Simulation summary

- KBiS2 [R-3m]: SevenNet-l3i5 (machine-learned potential) lowest optical phonon frequency at Γ (imaginary shown as negative) 63.19 cm⁻¹